Simulation summary

## clean (10-10) surface of wurtzite ZnO, Cl atom (bonded to 2 Zn of the surface) of the adsorbed product of the step HfCl4 → HfCl3* + Cl*, areal coverage of 0.75 per square nanometer
r2SCAN+rVV10 results
remark: the product may have lower forms
closest Cl–Zn contact distance to the surface: 2.30 Å
maximum Cl–Zn bond distance to the substrate: 2.40 Å
height relative to the topmost heavy atom of the surface before adsorption: 1.8 Å